DFT results

We ran DFT-r2SCAN on Zn2CaAs2 in P-3m1 (at T = 300 K) and found that its lattice thermal conductivity κL in the a direction is 5.3 W m⁻¹ K⁻¹, its b-axis lattice thermal conductivity is 5.3 W m⁻¹ K⁻¹ and its κL along c is 3.3 W m⁻¹ K⁻¹. We ran r²SCAN+U on ZnMnSi2O6 in C2/c (at 300 K) and found that its κph is 5.1 W m⁻¹ K⁻¹, its lattice thermal conductivity without isotope scattering is 5.1 W m⁻¹ K⁻¹, its κ_lat (grain size 100 nm) is 3.8 W m⁻¹ K⁻¹, its phononic thermal diffusivity is 2.1 mm²/s, its isochoric heat capacity Cv is 2.43 MJ/(m³ K) and its specific-heat-weighted anharmonic phonon linewidth in percent of frequency is 2.3. We ran DFT-r2SCAN on ordered RuSb0.5As1.5 in Pm (at T = 300 K) and found that its lattice thermal conductivity κL in the a direction is 20 W m⁻¹ K⁻¹, its b-axis lattice thermal conductivity is 25 W m⁻¹ K⁻¹ and its κL along c is 20 W m⁻¹ K⁻¹. We ran DFT-r2SCAN on Bi2Mn2Ca in P21/m (at T = 300 K) and found that its κph is 1.1 W m⁻¹ K⁻¹, its lattice thermal conductivity without isotope scattering is 1.1 W m⁻¹ K⁻¹, its κ_lat (grain size 100 nm) is 0.91 W m⁻¹ K⁻¹, its phononic thermal diffusivity is 0.75 mm²/s, its isochoric heat capacity Cv is 1.52 MJ/(m³ K) and its specific-heat-weighted anharmonic phonon linewidth in percent of frequency is 2.9. When Zn2BaSi2O7 in Cmcm (at T = 300 K) is calculated with DFT-r2SCAN, the κph is 2.8 W m⁻¹ K⁻¹, the lattice thermal conductivity without isotope scattering is 2.8 W m⁻¹ K⁻¹, the κ_lat (grain size 100 nm) is 2.0 W m⁻¹ K⁻¹, the phononic thermal diffusivity is 1.3 mm²/s, the isochoric heat capacity Cv is 2.09 MJ/(m³ K) and the specific-heat-weighted anharmonic phonon linewidth in percent of frequency is 2.3. When Ba2AgP2O8 in C2/m (at T = 300 K) is calculated with DFT-r2SCAN, the κph is 3.0 W m⁻¹ K⁻¹, the lattice thermal conductivity without isotope scattering is 3.0 W m⁻¹ K⁻¹, the κ_lat (grain size 100 nm) is 2.1 W m⁻¹ K⁻¹, the phononic thermal diffusivity is 1.7 mm²/s, the isochoric heat capacity Cv is 1.77 MJ/(m³ K) and the specific-heat-weighted anharmonic phonon linewidth in percent of frequency is 2.4. We ran DFT-r2SCAN on HfO2 in Pbca (at T = 300 K) and found that its κph is 11 W m⁻¹ K⁻¹, its lattice thermal conductivity without isotope scattering is 11 W m⁻¹ K⁻¹, its κ_lat (grain size 100 nm) is 7.2 W m⁻¹ K⁻¹, its phononic thermal diffusivity is 4.0 mm²/s, its isochoric heat capacity Cv is 2.72 MJ/(m³ K) and its specific-heat-weighted anharmonic phonon linewidth in percent of frequency is 1.5. Measurements on HfO2 (monoclinic, P21/c) find a thermal conductivity of 1.14 W/(m K). When Cd2Ba2Sb3 in C2/m (at T = 300 K) is calculated with r²SCAN+rVV10, the κph is 1.3 W m⁻¹ K⁻¹, the lattice thermal conductivity without isotope scattering is 1.4 W m⁻¹ K⁻¹, the κ_lat (grain size 100 nm) is 0.96 W m⁻¹ K⁻¹, the phononic thermal diffusivity is 1.1 mm²/s, the isochoric heat capacity Cv is 1.20 MJ/(m³ K) and the specific-heat-weighted anharmonic phonon linewidth in percent of frequency is 2.2. We ran DFT-r2SCAN on ThCu2K2S4 in C2/m (at T = 300 K) and found that its lattice thermal conductivity κL in the a direction is 1.6 W m⁻¹ K⁻¹, its b-axis lattice thermal conductivity is 2.1 W m⁻¹ K⁻¹ and its κL along c is 1.0 W m⁻¹ K⁻¹. When CrMn5O12 in C2/m (at T = 600 K) is calculated with r²SCAN+U+rVV10, the lattice thermal conductivity κL in the a direction is 36 W m⁻¹ K⁻¹, the b-axis lattice thermal conductivity is 33 W m⁻¹ K⁻¹ and the κL along c is 2.9 W m⁻¹ K⁻¹. When GaMg2AgSe4 in I-42m (at T = 300 K) is calculated with r²SCAN+rVV10, the κph is 2.4 W m⁻¹ K⁻¹, the lattice thermal conductivity without isotope scattering is 2.5 W m⁻¹ K⁻¹, the κ_lat (grain size 100 nm) is 1.4 W m⁻¹ K⁻¹, the phononic thermal diffusivity is 1.6 mm²/s, the isochoric heat capacity Cv is 1.53 MJ/(m³ K) and the specific-heat-weighted anharmonic phonon linewidth in percent of frequency is 2.0. We ran DFT-r2SCAN on MgCuP2O7 in P-1 (at T = 300 K) and found that its κph is 4.9 W m⁻¹ K⁻¹, its lattice thermal conductivity without isotope scattering is 4.9 W m⁻¹ K⁻¹, its κ_lat (grain size 100 nm) is 3.5 W m⁻¹ K⁻¹, its phononic thermal diffusivity is 1.9 mm²/s, its isochoric heat capacity Cv is 2.50 MJ/(m³ K) and its specific-heat-weighted anharmonic phonon linewidth in percent of frequency is 1.9.